Calculated properties

Calculations on the reaction Mo((CH3)3CN)2Cl2* → Mo((CH3)3CN)2Cl* + Cl* on Mo(110) precovered with 11.4 H per nm² (1.75 nm² cell) with optB88-vdW//rev-vdW-DF2 (remark: the same calculation in rev-vdW-DF2 missed its lab check on clean surfaces' barriers; the barrier may be too high, as the path starts above the reactants' lowest state; the clean surface's value is doubtful) yield a transition-state energy relative to that on the clean surface, both referenced to the gas phase of 1.61 eV.

With HSE06, we obtain for the H-Hf pair (H(i)–Hf(Al)) in wurtzite AlN (P6_3mc, No. 186) (charge +1, spin 1/2, about Cs symmetry, nucleus: N with 3 Al at 1.90 to 1.92 Å and 1 Hf at 2.06 Å, 2.19 Å from the atom with the most spin) (remark: this charge is never the stable one) an isotropic ¹⁴N hfcc of 6.67 MHz, a nitrogen-14 anisotropic hyperfine parameter (A∥ − a)/2 of 3.05 MHz, a ¹⁴N NQCC of -0.79 MHz, an asymmetry parameter η of 0.09, a Voronoi spin population of the atom of 0.052 electrons and a s-orbital spin population in the atom's PAW sphere of 0.003 electrons.

Calculations on a Pd dopant on an Al site in Al3Ru2 (I4/mmm, No. 139) (lowest-energy inequivalent site, rich limits bounded by the elemental phases or spontaneous vacancy formation, competing compounds not considered) with PBEsol on r2SCAN geometries (remark: not checked against measurements) yield a heat of solution of bulk palladium at the Ru-rich limit of 0.41 eV and a heat of solution of bulk palladium at the Al-rich limit of 1.53 eV.

Calculations on the reaction Rh(CH2CHCHCH2)(Cp)* → Rh(CH2CHCHCH)(Cp)* + H* on Rh(111) with harmonic transition-state theory on r2SCAN+rVV10//rev-vdW-DF2 (remark: the same calculation in rev-vdW-DF2 missed its lab check on barriers; an adsorbate's ring lies on the surface, and has nearly left its metal; DFT didn't follow the whole path; the slab's lower magnetic state isn't used) yield a log10 of the forward rate coefficient in s⁻¹ at 200 °C of 8.3, a log10 of the forward rate coefficient in s⁻¹ at 300 °C of 9.0 and a log10 of the forward rate coefficient in s⁻¹ at 400 °C of 9.6.

With optB86b-vdW on r2SCAN geometries, we obtain for Li diffusing by the vacancy mechanism in Re (P6_3/mmc, No. 194) (on the Re sublattice, in a pair with one Re vacancy) (remark: the same calculation in r2SCAN missed its lab check on differences between solutes) an activation energy of diffusion with equilibrium vacancies of 4.85 eV and an activation energy of diffusion at a fixed vacancy concentration of 1.52 eV.

Calculations on an extra Zr atom in amorphous Ru70Ta30 (relaxed from the largest voids, mean over sites) with r2SCAN (remark: a learned potential made the glass) yield a net Bader charge on Zr in the relaxed resting position of 1.47 e, a volume enclosed by the zero-flux surfaces around Zr at its equilibrium site of 12.8 Å3, a magnetic moment on Zr at its relaxed site of 0 μB and a nearest-neighbor distance of Zr in the relaxed structure of 2.57 Å.

With r2SCAN, we obtain for a Ga atom (bonded to 5 O; 2.42 Å from the defect) at interstitial H (charge +1; as a hydroxyl; nearest metals Ga at 2.4 Å, Ga at 2.4 Å, Ga at 2.8 Å, Zn at 2.9 Å and Ga at 3.0 Å) in amorphous In-Ga-Zn oxide (In:Ga:Zn = 1:4:1) (remark: not checked against measurements; a learned potential made the glass; without the cell's charged background, about 0.2 eV higher per unit of positive charge; with the core hole its sign may differ) a Ga 1s BE shift (initial state only) vs. mean Ga BE of the defect-free film of -0.22 eV and a defect-induced initial-state shift in the Ga 1s binding energy of the same atom of 0.06 eV.

With rev-vdW-DF2, we obtain for the band of the rock of CH3 bonded to N (the 2nd highest in wavenumber of 3 such; one mode per cell) at the reacting site after the step SiMe3* → SiMe2* + Me* (earlier: SiMe3(NMe2) dissociates at its bond to NMe2) on Al(111) with no preadsorbed species (cell area 1.1 nm²) (remark: not checked against measurements; the product may have lower forms) an IIR per cell (E ⊥ surface) of 0.7 km/mol.

Calculations on the bimolecular gas-phase exchange MoO2F2 + SiCl4 → MoO2ClF + SiCl3F with PW6B95-D3(BJ)//ωB97X-D3(BJ) (remark: not checked against measurements) yield an enthalpy of activation at 298 K (singlet pathway, from separated reactants) of 56.7 kJ mol⁻¹.

Calculations on gaseous Ti2(C8H14NO2)2(OiPr)6 (C8H14NO2 has SMILES COCCN=C(C)C=C(C)[O-]) (from the crystal with space group P-1, 1 formula unit per primitive cell, hypothetical packing copied from the Zr analogue) with rev-vdW-DF2 yield a total dipole moment μ_tot of 0.49 D, a lowest harmonic vibrational wavenumber of 13 cm-1, a d_avg(Ti–O) of 1.963 Å, a d_avg(Ti–N) of 2.269 Å and a mean bridged Ti···Ti interatomic distance of 3.330 Å.

With PBEsol on HSE06 geometries, we obtain for an Al dopant on a B site in h-BN (at the measured lattice, charge -1, spin 1/2, about Cs symmetry, nucleus: Al with 3 N at 1.78 to 1.79 Å, part of the defect, 2.42 Å from the atom with the most spin) (remark: this charge is never the stable one; the isotropic part lacks core polarization) an a_iso(²⁷Al) of 359 MHz and a ²⁷Al anisotropic hyperfine constant b (A∥ = a + 2b) of 26.3 MHz.

Calculations on polar orthorhombic HfO2 (space group Pca2_1) with 9.38% of the cations replaced by Sc and 9.38% by V (zero stress, one Hf26Sc3V3O64 special quasirandom structure (SQS)) with r2SCAN+rVV10 yield a mean Bader net atomic charge on scandium of 2.13 e, a mean Bader net atomic charge on hafnium of 2.73 e, a mean Bader net atomic charge on vanadium of 2.36 e and a mean Bader net atomic charge on oxygen of -1.32 e.